First-principles data

reaction Rh(cod)(Cp)* → Rh(cyclo[CCH2CH2CHCHCH2CH2CH])(Cp)* + H* on Rh(100), cod: 1,5-cyclooctadiene / harmonic transition-state theory on r2SCAN+rVV10//rev-vdW-DF2 (remark: the same calculation in rev-vdW-DF2 missed its lab check on barriers; only an estimate, as no saddle converged) / log10(k_f/s⁻¹) at 200 °C: 7.7 / log10(k_f/s⁻¹) at 300 °C: 8.5 / log10(k_f/s⁻¹) at 400 °C: 9.0 / common logarithm of the reaction probability per molecule striking the surface from the gas at 300 °C: 0.0
decomposition of CH3CH2I* to CH3CHI* + H* on the (0001) surface of ruthenium precovered with ethylbenzene at 1.3 molecules per square nanometer, 1.59 nm² cell, PhEt: ethylbenzene / harmonic transition-state theory on r2SCAN+rVV10//rev-vdW-DF2 (remark: the same calculation in rev-vdW-DF2 missed its lab check on clean surfaces' barriers; further bonds break past the saddle) / log10(k_f/s⁻¹) at 200 °C: 0.3 / log10(k_f/s⁻¹) at 300 °C: 2.5 / log10(k_f/s⁻¹) at 400 °C: 4.1